Computed values

Within r2SCAN+rVV10//rev-vdW-DF2, decomposition of adsorbed HCOOH to adsorbed HCO and adsorbed OH on the Cu(111) surface (remark: the same calculation in rev-vdW-DF2 missed its lab check) is found to have an Ea from the adsorbed reactant of 1.14 eV and a TS energy vs. gas-phase reactant of 0.52 eV.

Within r2SCAN+rVV10//rev-vdW-DF2, the surface reaction CF2O_ads → CFO_ads + F_ads on single-crystal Ru(0001) (remark: the same calculation in rev-vdW-DF2 missed its lab check) is found to have an Ea from the adsorbed reactant of 0.05 eV and a TS energy vs. gas-phase reactant of -1.07 eV.

Within r2SCAN+rVV10//rev-vdW-DF2, c-[CCHCHCHCH]* → CHCHCHCHC* on Ir(111) (remark: the same calculation in rev-vdW-DF2 missed its lab check) is found to have an Ea from the adsorbed reactant of 0.86 eV.

the reaction CH3C* → CH2C* + H* on Si-terminated ZrSi2(021) (axes c < a < b) was studied in rev-vdW-DF2 (remark: this method missed its lab check), where its Ea from the adsorbed reactant equals 0.81 eV.

the reaction SiCl3N(CH3)2* → SiCl2N(CH3)2* + Cl* on Co/Si-terminated CoSi(100) was studied in r2SCAN+rVV10//rev-vdW-DF2 (remark: the same calculation in rev-vdW-DF2 missed its lab check; an adsorbed state has a lower form, perhaps behind a barrier; DFT didn't follow the whole path; the slab's lower magnetic state isn't used), where its Ea from the adsorbed reactant equals 0.26 eV.

Within rev-vdW-DF2, the reaction CHCHCHCCH* → CHCHCCH* + CH* on Al-terminated θ-CuAl2(001) (remark: this method missed its lab check) is found to have an Ea from the adsorbed reactant of 1.25 eV.

COOH* → CO2* + H* on Mo(110) precovered with 10.7 O/nm² (A = 1.12 nm²) was studied in rev-vdW-DF2 (remark: this method missed its lab check on clean surfaces' barriers; the layer has a lower arrangement that the search missed; the barrier may be far too high, as the path may not begin at the reactant's lowest pose; the layer rearranges into a higher form than its reference, and a lower one may exist), where its Ea from the adsorbed reactant equals 1.69 eV and its TS energy shift, covered minus clean surface, gas-referenced equals 1.08 eV.

the reaction CH3CH(CH3)NCHCO* → CH3CH(CH3)NCH* + CO* on Ni(111) was studied in RPBE//rev-vdW-DF2, where its Ea from the adsorbed reactant equals 0.37 eV.

CH3N(CH2)CH3(a) → CH3N(CH)CH3(a) + H(a) on CoAl(110)-Al/Co was studied in r2SCAN+rVV10//rev-vdW-DF2 (remark: the same calculation in rev-vdW-DF2 missed its lab check; the slab's lower magnetic state isn't used), where its Ea from the adsorbed reactant equals 0.25 eV.

the reaction CNH2* → NH2* + C* on Si-terminated PtSi(011) (axes b < a < c) was studied in rev-vdW-DF2 (remark: this method missed its lab check; the surface itself rearranges; a much lower path may exist), where its Ea from the adsorbed reactant equals 1.69 eV.

Within rev-vdW-DF2, dissociation of adsorbed Al(C2H5)I into adsorbed Al(C2H5) and an adsorbed I atom on Al-terminated γ-TiAl(110) (remark: this method missed its lab check) is found to have an Ea from the adsorbed reactant of 0.03 eV.

Within rev-vdW-DF2, the reaction Rh(MeCp)(chd)* → Rh(chd)* + (MeCp)* on Rh(111) (chd: 1,3-cyclohexadiene) (remark: this method missed its lab check; the path may rise further; only an estimate, as no saddle converged) is found to have an Ea from the adsorbed reactant of 0.34 eV and a TS energy vs. gas-phase reactant of -1.01 eV.